Computed values

formula & space group & functional & remark & formation energy [eV atom⁻¹] \\
\hline
Rb$_{3}$Ag$_{3}$Sb$_{2}$ & R-3m & PET-MAD-S 1.6 (machine-learned potential) & - & -0.41 \\
ordered Mg$_{0.75}$Zn$_{0.25}$S & P-43m & r²SCAN+D3(BJ)-ATM & - & -1.53 \\
Mn$_{2}$FeZn & P4/mmm & BEEF-vdW & - & 0.12 \\
InAuCu$_{2}$Sn$_{8}$ & I4/mmm & optB86b-vdW & doubtful: it includes the strain energy of another functional's geometry & 0.01 \\
LaLi5F8 & I-4m2 & r²SCAN+rVV10+SOC & doubtful: it includes the strain energy of another functional's geometry & -3.46 \\
Ba$_{2}$MgCl$_{6}$ & P-62m & r²SCAN+D3(BJ) & - & -2.62 \\
HfNb$_{2}$Si$_{6}$ & C222 & r²SCAN & - & -0.52 \\
NaClF2 & R-3m & SevenNet-l3i5 (machine-learned potential) & - & -1.57 \\
CaMg$_{2}$NAs & P4/mmm & LDA & - & -1.04 \\
LiRuBr$_{4}$ & I-4 & HSE06 & - & -0.67 \\
ordered Sc$_{0.25}$In$_{0.25}$Ga$_{0.5}$N & P3m1 & HSE06 & doubtful: it includes the strain energy of another functional's geometry & -0.63 \\
Na4Br3Cl & Pm-3m & SOGGA & - & -1.66 \\
Pb2MgSn2S5 & R-3m & HSE06 & - & -0.64 \\
In$_{4}$NAs$_{3}$ & Pmm2 & r²SCAN+D3(BJ)-ATM & - & -0.20 \\
MgAsSe2Br & C2/m & r²SCAN+D4 & doubtful: it includes the strain energy of another functional's geometry & -0.91 \\
SrHOCl & P6$_{3}$mc & r²SCAN & - & -2.35 \\